When an O atom (bonded to 3 In and 1 Zn; 3.75 Å from the defect) at an O vacancy (charge 0; the missing O was bonded to 1 In and 3 Zn; nearest metals Zn at 1.7 Å, In at 1.9 Å, Zn at 2.1 Å, Zn at 2.4 Å and Zn at 3.2 Å) in indium zinc oxide (amorphous, 1 In per 3 Zn) is calculated with DFT (r2SCAN) (remark: such values missed their lab check; a learned potential made the glass; it may ionize in a larger cell; the sign means little, as η is near 1), the quadrupole coupling C_Q of ¹⁷O is -2.01 MHz and the field-gradient asymmetry η is 0.93.